Computed values

We ran TM on TiCrIrZn (#216) (remark: doubtful: it includes the strain energy of another functional's geometry) and found that its formation energy per atom is -0.4 eV atom⁻¹. When Ag2CdSiS4 (I-42m) is calculated with PET-MAD-S 1.6 (machine-learned potential), the formation energy per atom is -0.6 eV atom⁻¹. When CoNi3Au2Cu2N2 (Fmmm) is calculated with SevenNet-0 (machine-learned potential), the formation energy per atom is 0.1 eV atom⁻¹. We ran PET-OMat-S (machine-learned potential) on ScBi2S4Cl (#12) and found that its formation energy per atom is -1.0 eV atom⁻¹. We ran HSE06 on MgSnSb2 (I-42d) and found that its formation energy per atom is -0.2 eV atom⁻¹. When Sr3CoC3N3 (#176) is calculated with r2SCAN+rVV10, the formation energy per atom is -0.8 eV atom⁻¹. When TaNb4Ge3 (I4/mcm) is calculated with PBEsol, the formation energy per atom is -0.5 eV atom⁻¹. We ran BEEF-vdW on Sc2Rh4ZnAgB (#107) and found that its formation energy per atom is -0.6 eV atom⁻¹.